First-principles data

We ran DFT (r2SCAN) on ordered Hf0.5Zr0.5B2 [#191] and found that its lattice parameter a is 3.150 Å and its c lattice constant is 7.038 Å. When LaIr2PdAl4 [R-3m] is calculated with DFT (r2SCAN), the lattice parameter a is 4.235 Å, the c lattice constant is 27.26 Å, the density is 8.679 g/cc, the mean distance to the closest neighbouring atom is 2.617 Å and the min. internuclear distance is 2.507 Å. When a gold dopant on an iridium site in W6IrCo intermetallic [#200] (1 in 4) is calculated with DFT (PBEsol), the lattice parameter a is 4.929 Å, the average distance from the dopant site to its 12 nearest neighbors is 2.778 Å and the atomic volume change ΔΩ/Ω_0 is 0.398 %. When an antimony dopant on a selenium site (site 1 of 3) in a sheet of ordered HfS0.5Se1.5 (1 in 18) is calculated with DFT (r2SCAN), the lattice parameter a is 3.733 Å, the cell length b is 6.468 Å, the geometric thickness (center to center of the outermost atoms) is 3.532 Å, the average distance from the dopant site to its 3 nearest neighbors is 2.904 Å and the relative change in area per atom is -0.414 %. We ran DFT (r2SCAN) on an oxygen dopant on a nitrogen site (site 1 of 3) in ZrNb2N3 (zirconium niobium nitride) [#187] (1 in 24) and found that its lattice parameter a is 3.026 Å, its c lattice constant is 16.77 Å, its average distance from the dopant site to its 6 nearest neighbors is 2.275 Å and its atomic volume change ΔΩ/Ω_0 is 0.117 %. When YScGa2N4 (yttrium scandium gallium nitride) [#10] is calculated with DFT (r2SCAN), the lattice parameter a is 5.367 Å, the cell length b is 3.202 Å and the c lattice constant is 5.545 Å. When a tin dopant on an aluminum site in VNi2Al intermetallic [#225] (1 in 8) is calculated with DFT (r2SCAN), the lattice parameter a is 5.780 Å, the average distance from the dopant site to its 8 nearest neighbors is 2.625 Å and the atomic volume change ΔΩ/Ω_0 is 1.651 %. When Sc2Ni4GaGe3 (scandium nickel gallium germanide) [#115] is calculated with DFT (r2SCAN), the lattice parameter a is 3.865 Å and the c lattice constant is 9.859 Å. When In2Ga4PAs5 [P3m1] is calculated with DFT (r2SCAN), the lattice parameter a is 4.073 Å and the c lattice constant is 20.20 Å. We ran DFT (r2SCAN) on Nb substituting for Cd in wurtzite CdSe [P63mc] (25% Nb) and found that its lattice parameter a is 4.334 Å, its c lattice constant is 6.987 Å, its average distance from the dopant site to its 4 nearest neighbors is 2.585 Å and its atomic volume change ΔΩ/Ω_0 is -1.780 %. We ran DFT (r2SCAN) on a titanium dopant on a tungsten site in tetragonal BaWO4 (1 in 8) and found that its lattice parameter a is 5.644 Å, its c lattice constant is 12.70 Å, its average distance from the dopant site to its 4 nearest neighbors is 1.821 Å and its atomic volume change ΔΩ/Ω_0 is 0.134 %. When a bromine dopant on a chlorine site (1-fold site) in K2NbCl6 (potassium niobium chloride) [#128] (1 in 24) is calculated with DFT (r2SCAN), the lattice parameter a is 6.917 Å, the c lattice constant is 10.31 Å, the average distance from the dopant site to its nearest neighbor is 2.584 Å and the atomic volume change ΔΩ/Ω_0 is 0.863 %. We ran DFT (r2SCAN) on RuPt6Pd [P4/mmm] and found that its lattice parameter a is 3.910 Å and its c lattice constant is 7.845 Å. We ran DFT (r2SCAN) on C substituting for N in Al2NAs [P3m1] (1 in 9) and found that its lattice parameter a is 3.506 Å, its c lattice constant is 5.970 Å, its average distance from the dopant site to its 4 nearest neighbors is 2.024 Å and its atomic volume change ΔΩ/Ω_0 is -0.234 %. When Cs4HClBr2 [#10] is calculated with hybrid DFT (HSE06), the lattice parameter a is 8.662 Å, the cell length b is 5.003 Å and the c lattice constant is 8.698 Å. When Sc3ZnAl3Ge2 (scandium zinc aluminum germanide) [#157] is calculated with DFT (r2SCAN), the lattice parameter a is 6.801 Å and the c lattice constant is 3.944 Å. When a zirconium dopant on an yttrium site in Y2Rh3PdGa4 intermetallic [#21] (1 in 6) is calculated with DFT (PBEsol), the lattice parameter a is 5.835 Å, the cell length b is 5.813 Å, the c lattice constant is 10.18 Å, the average distance from the dopant site to its 16 nearest neighbors is 3.187 Å and the atomic volume change ΔΩ/Ω_0 is -1.275 %. We ran DFT (r2SCAN) on PdAuIn2 intermetallic [#123] and found that its lattice parameter a is 3.346 Å, its c lattice constant is 6.677 Å, its density is 11.84 g/cc, its mean distance to the closest neighbouring atom is 2.874 Å and its min. internuclear distance is 2.852 Å. We ran DFT (r2SCAN) on Rb2NiCl5 (rubidium nickel chloride) [#107] and found that its lattice parameter a is 7.099 Å and its c lattice constant is 9.377 Å. When a hafnium dopant on a calcium site in BaCaZnIn intermetallic [#216] (1 in 8) is calculated with DFT (r2SCAN), the lattice parameter a is 7.954 Å, the average distance from the dopant site to its 8 nearest neighbors is 3.012 Å and the atomic volume change ΔΩ/Ω_0 is -1.082 %. When Ti2Pt3Ni3 intermetallic [#47] is calculated with DFT (r2SCAN), the lattice parameter a is 3.716 Å, the cell length b is 3.799 Å, the c lattice constant is 7.558 Å, the density is 13.34 g/cc, the mean distance to the closest neighbouring atom is 2.616 Å and the average bond length from Ti to its 12 closest atoms is 2.662 Å. We ran hybrid DFT (HSE06) on GaAlBP3 [#156] and found that its lattice parameter a is 3.644 Å and its c lattice constant is 9.101 Å. When a mercury dopant on an aluminum site (site 1 of 2) in ordered Ga0.25Al0.75As [#121] (1 in 12) is calculated with DFT (r2SCAN), the lattice parameter a is 5.671 Å, the c lattice constant is 11.50 Å, the average distance from the dopant site to its 4 nearest neighbors is 2.622 Å and the atomic volume change ΔΩ/Ω_0 is 1.194 %. We ran DFT (r2SCAN) on InGa2AlP4 (indium gallium aluminum phosphide) [#38] and found that its lattice parameter a is 3.932 Å, its cell length b is 7.867 Å and its c lattice constant is 22.31 Å. When Lu3NiAl3Ge2 (lutetium nickel aluminum germanide) [#189] is calculated with DFT (r2SCAN), the lattice parameter a is 6.798 Å, the c lattice constant is 4.075 Å, the density is 8.244 g/cc, the mean distance to the closest neighbouring atom is 2.652 Å and the average bond length from Lu to its 11 closest atoms is 3.031 Å. When EuCrO3 (europium chromium oxide) [#62] is calculated with DFT (PBEsol) (remark: not the ground state), the lattice parameter a is 5.384 Å, the cell length b is 7.586 Å, the c lattice constant is 5.357 Å, the density is 7.649 g/cc, the mean distance to the closest neighbouring atom is 2.020 Å and the min. internuclear distance is 1.937 Å. Experiment gives it a = 3.803 Å (perovskite type, on the paper's own axes) and a density of 7.604 g/cm³ (perovskite, from unit-cell volume). We ran r2SCAN+rVV10 on 2H-SnS2 and found that its lattice parameter a is 3.661 Å and its c lattice constant is 5.965 Å. In the lab, it shows a = 3.62, c = 5.85 Å (CdI2 type). When a sulfur dopant on an oxygen site (3-fold site) in Zn2HfO4 (zinc hafnium oxide) [#12] (1 in 20) is calculated with hybrid DFT (HSE06), the lattice parameter a is 11.14 Å, the cell length b is 3.293 Å, the c lattice constant is 5.243 Å, the average distance from the dopant site to its 3 nearest neighbors is 2.447 Å and the atomic volume change ΔΩ/Ω_0 is 1.156 %. We ran r2SCAN+D3(BJ) on a gallium dopant on a carbon site (site 3 of 4) in AgC4NH3I [#2] (1 in 16) and found that its lattice parameter a is 4.526 Å, its cell length b is 8.060 Å, its c lattice constant is 9.402 Å, its average distance from the dopant site to its nearest neighbor is 1.527 Å and its atomic volume change ΔΩ/Ω_0 is 1.037 %. We ran DFT (PBEsol) on a phosphorus dopant on a bismuth site in InBi intermetallic [#129] (6.25% P) and found that its lattice parameter a is 4.866 Å, its c lattice constant is 4.880 Å, its average distance from the dopant site to its 4 nearest neighbors is 2.729 Å and its atomic volume change ΔΩ/Ω_0 is -1.045 %. We ran hybrid DFT (HSE06) on Rb2HOCl [#11] and found that its lattice parameter a is 6.762 Å, its cell length b is 4.458 Å, its c lattice constant is 8.678 Å, its density is 2.970 g/cc, its mean distance to the closest neighbouring atom is 2.133 Å and its ∠(a, c) of the conventional cell is 107.3 °. When a copper dopant on a magnesium site in Mg2AgAlS4 (magnesium silver aluminum sulfide) [#121] (1 in 10) is calculated with DFT (r2SCAN), the lattice parameter a is 5.713 Å, the c lattice constant is 10.64 Å, the average distance from the dopant site to its 4 nearest neighbors is 2.321 Å and the atomic volume change ΔΩ/Ω_0 is -1.228 %.